Simulation summary

Formula	System	Theory	Remark	Gibbs energy of the reactant complex relative to the separated reactants (25 °C) [kJ/mol]	Gibbs energy of the first transition state relative to the separated reactants (Si-F forms, 25 °C) [kJ/mol]	Gibbs energy of the first intermediate relative to the separated reactants (adduct, 25 °C) [kJ/mol]	Gibbs energy of the second transition state relative to the separated reactants (Si-O forms, 25 °C) [kJ/mol]	Gibbs energy of the second intermediate relative to the separated reactants (adduct, 25 °C) [kJ/mol]	Gibbs energy of the third transition state relative to the separated reactants (2 H transfers, 25 °C) [kJ/mol]
the aqueous cleavage of the Si-N bond of Si(NH2)2F-NHSiH3 (a cluster model of silicon nitride) by HF	4 further explicit waters, etchant at 1 mol/L, associative path	ωB97M-V/SMD//B3LYP-D4	this method missed its lab check	15.1	19.8	-46.5	7.9	1.5	9.5